Calculations on a Ti substitutional on Nb in NbRh2Pt (space group P4/mmm, No. 123) (substitution level 1/8) with DFT-r2SCAN yield a substitutional energy of -0.81 eV.
Calculations on a Sb substitutional on Ga (site 1 of 2) in monoclinic Ga2S3 (substitution level 1/24) with DFT-HSE06 yield a substitutional energy of 2.42 eV.
Calculations on an Au substitutional on Cu in Bi2CuO4 (space group I4/mmm, No. 139) (substitution level 1/5) with BEEF-vdW (remark: doubtful: it includes the strain energy of another functional's geometry) yield a substitutional energy of 1.00 eV.
With DFT-r2SCAN, we obtain for a S substitutional on O (site 3 of 5) in BaTiO3 (space group C222_1, No. 20) (substitution level 1/18) (remark: doubtful) a substitutional energy of 3.53 eV.
With MACE-MPA-0 (machine-learned potential), we obtain for a Br substitutional on S (site 7 of 8) in HfNbSn2S8 (space group P3m1, No. 156) (substitution level 1/24) (remark: doubtful: it includes the strain energy of another functional's geometry) a substitutional energy of -0.01 eV.
Calculations on a Cd substitutional on In in Mg2InBi (space group Pmmn, No. 59) (substitution level 1/8) with N12 (remark: doubtful: it includes the strain energy of another functional's geometry) yield a substitutional energy of -0.02 eV.
With r²SCAN+D3(BJ)-ATM, we obtain for C substituting for Se (6-fold site) in Ti3Se4 (space group P63/m) (1 in 16) a substitutional energy of 2.20 eV.
With DFT (LDA), we obtain for Sb substituting for Sn (site 4 of 4) in Sn4S6SeTe (space group P3m1) (1 in 16) (remark: doubtful: it includes the strain energy of another functional's geometry) a substitutional energy of 0.93 eV.
With PET-OMat-S (machine-learned potential), we obtain for a Cd substitutional on Ag in MgAg2In (space group Fm-3m, No. 225) (substitution level 1/16) a substitutional energy of 0.56 eV.
Calculations on Br substituting for Te (site 2 of 7) in Ge2Sb4SeTe7 (space group Pm) (1 in 14) with DFT (LDA) (remark: doubtful: it includes the strain energy of another functional's geometry) yield a substitutional energy of -0.36 eV.
With DFT-r2SCAN, we obtain for Hg substituting for Cd (site 6 of 6) in CdS (space group Cm) (1 in 18) a substitutional energy of 1.21 eV.
With SOGGA, we obtain for a Co substitutional on Nb in Nb2O5 (space group P-1, No. 2) (substitution level 1/8) (remark: doubtful: it includes the strain energy of another functional's geometry) a substitutional energy of 8.93 eV.
Calculations on a Ge substitutional on Al in CuAlSSe (space group I2_12_12_1, No. 24) (substitution level 1/8) with PET-OMAD-S (machine-learned potential) yield a substitutional energy of 2.24 eV.
Calculations on S substituting for O in CsRb2IrO4 (space group I-4m2) (1 in 16) with DFT-HSE06 yield a substitutional energy of 1.64 eV.
Calculations on a Pb substitutional on vanadium in MgV2O4 (space group I4_1/amd, No. 141) (substitution level 1/8) with DFT-r2SCAN (remark: doubtful: the reference from which the result counts may be unsound) yield a substitutional energy of 5.28 eV.
Calculations on a Si substitutional on Sb (site 1 of 3) in GaAl5As3Sb3 (space group Pmm2, No. 25) (substitution level 1/6) with PET-OMAD-S (machine-learned potential) yield a substitutional energy of 0.91 eV.
Calculations on a Ga substitutional on Si in ZrCoSi (space group Pnma, No. 62) (substitution level 1/8) with DFT-r2SCAN yield a substitutional energy of 1.01 eV.
Calculations on an As substitutional on Pt in Pt2Al3 (space group P-3m1, No. 164) (substitution level 1/18) with DFT-HSE06 yield a substitutional energy of 3.72 eV.
Calculations on an O substitutional on N (site 3 of 4) in Hf3Ti3C2N4 (space group P4mm, No. 99) (substitution level 1/16) with DFT-r2SCAN (remark: doubtful) yield a substitutional energy of -1.71 eV.
Calculations on an Al substitutional on Pt (4-fold site) in Ba2Pt3AuGa4 (space group P-4m2, No. 115) (substitution level 1/12) with PET-OMat-S (machine-learned potential) yield a substitutional energy of 1.06 eV.
Calculations on Zr substituting for Sc (14-fold site) in Sc3VRu4 (space group P4/mmm) (1 in 12) with optB88-vdW (remark: doubtful: it includes the strain energy of another functional's geometry) yield a substitutional energy of -0.16 eV.
With DFT-PBEsol, we obtain for Cr substituting for W in WV2O6 (space group P42/mnm) (1 in 4) a substitutional energy of -0.18 eV.
With MACE-MPA-0 (machine-learned potential), we obtain for a Zn substitutional on Sc in rock salt ScS (substitution level 1/16) a substitutional energy of 3.01 eV.
With mBEEF, we obtain for a Si substitutional on Al in Zr6RhAl2 (space group P-62m, No. 189) (substitution level 1/6) (remark: doubtful: it includes the strain energy of another functional's geometry) a substitutional energy of -0.75 eV.
Calculations on a Nb substitutional on Si (site 1 of 2) in two-layer pseudowollastonite (CaSiO3) (substitution level 1/6) with DFT-PBEsol (remark: doubtful: two programs disagree under PBEsol) yield a substitutional energy of 3.19 eV.
With DFT-PBEsol, we obtain for Te substituting for P in Sr4PSe2 (space group Cmcm) (1 in 6) a substitutional energy of -0.49 eV.
Calculations on a F substitutional on O (site 6 of 12) in gamma-CuMoO4 (substitution level 1/24) with DFT-r2SCAN yield a substitutional energy of -1.04 eV.
Calculations on Lu substituting for Y (next to 1 As, 2 P and 3 Te) in Y8AsP3Te4 (space group R-3m) (1 in 16) with DFT-r2SCAN yield a substitutional energy of 0.37 eV.
Calculations on an Al substitutional on In in In2Ga2PAs3 (space group Amm2, No. 38) (substitution level 1/8) with DFT-HSE06 yield a substitutional energy of -0.62 eV.
With DFT-PBEsol, we obtain for a Sb substitutional on Sn in Cs2SnHgBr6 (space group Fm-3m, No. 225) (substitution level 1/4) (remark: doubtful: the k-mesh, or the interpolation on it, may be too coarse) a substitutional energy of 0.51 eV.
Calculations on a Pd substitutional on Pt in Y4PtIn3 (space group P4/mmm, No. 123) (substitution level 1/4) with DFT-HSE06 yield a substitutional energy of 0.53 eV.
With DFT-r2SCAN, we obtain for Na substituting for Fe in epsilon-FeSi (space group P213) (1 in 16) (remark: doubtful: the cells may be in different spin or electronic states, so their differences needn't come from the stated change) a substitutional energy of 3.27 eV.